Simulation summary

monoclinic HfO$_2$ with a fluorinated (001) face carrying bridging fluorine at an areal density of 7.6 nm⁻², reacted Si(OEt)4 (split into C6H15O3Si (on Hf and O) and C2H5O (on Hf)), coverage 0.95 per nm²
functional: r²SCAN on r²SCAN+rVV10 geometries
remark: one of several forms of this termination; the surface is metastable, as it has a lower form; other products may be lower
vacuum-level shift upon adsorption (vs. the adsorbate-free surface): -1.14 eV

hydroxylated α-Al2O3(0001), with 15.3 bridging OH per nm², intact adsorbed BuPO3H2, coverage 0.73 per nm²
functional: r²SCAN on r²SCAN+rVV10 geometries
vacuum-level shift upon adsorption (vs. the adsorbate-free surface): 0.22 eV

fluorinated wurtzite ZnO(10-10), with 11.9 F per nm², reacted HBr (split into Br (on Zn) and H (on O)), coverage 0.75 per nm²
functional: r²SCAN on r²SCAN+rVV10 geometries
remark: the surface is metastable, as it has a lower form; other products may be lower
vacuum-level shift upon adsorption (vs. the adsorbate-free surface): -0.09 eV

α-cristobalite SiO2(101) with 4.9 single silanols per nm², intact adsorbed HNEtMe, coverage 0.61 per nm²
functional: r²SCAN on r²SCAN+rVV10 geometries
remark: at best metastable, as a reacted form is lower
vacuum-level shift upon adsorption (vs. the adsorbate-free surface): -0.51 eV

hydroxylated anatase TiO2(001), with 4.7 terminal OH per nm², adsorbed product of the step O-H* + Si2Cl6 → O-Si(SiCl3)Cl2* + HCl (SiCl3 = trichlorosilyl), coverage 0.78 per nm²
functional: r²SCAN on r²SCAN+rVV10 geometries
remark: the real surface's full reconstruction is left out; the product may have lower forms
vacuum-level shift upon adsorption (vs. the adsorbate-free surface): 0.31 eV

bare ($\bar{1}$11) surface of monoclinic ZrO$_2$, intact adsorbed HF, coverage 0.75 per nm²
functional: r²SCAN on r²SCAN+rVV10 geometries
remark: at best metastable, as a reacted form is lower
vacuum-level shift upon adsorption (vs. the adsorbate-free surface): 0.27 eV

(0001) surface of β-Si$_3$N$_4$ with OH and NH coverages of 6.0 and 6.0 nm⁻², intact adsorbed AlMe3, coverage 0.67 per nm²
functional: r²SCAN on r²SCAN+rVV10 geometries
remark: the surface is metastable, as it has a lower form
vacuum-level shift upon adsorption (vs. the adsorbate-free surface): 0.06 eV

bare Si0.5Ge0.5(100), with buckled dimers (p(2×2)), intact adsorbed HfCp(NMe2)3, coverage 0.82 per nm²
functional: r²SCAN on r²SCAN+rVV10 geometries
remark: one random arrangement of the alloy; partly dissociated, with a bond stretched by over 18%; at best metastable, as a reacted form is lower
vacuum-level shift upon adsorption (vs. the adsorbate-free surface): -1.09 eV